Computed values

compound & space group & method & energy of formation [eV/atom] \\
\hline
HgBe$_{3}$Te$_{4}$ & P-43m & r²SCAN & -0.3 \\
AuNb & P2$_{1}$/m & HSE & -0.1 \\